Computed values

Compound  Symmetry  Theory  Average distance from Ni to its 6 nearest neighbors [Å]  Average distance from Fe to its 6 nearest neighbors [Å]
Ba2FeNiF8  Cm  GGA-PBEsol  2.038  2.032